{"compound": "PbSi3C2Ge2", "space_group": "P3m1", "method": "GFN1-xTB (tight binding)", "DOS within ~0.2 eV of E_F [states/eV per atom]": 0.213}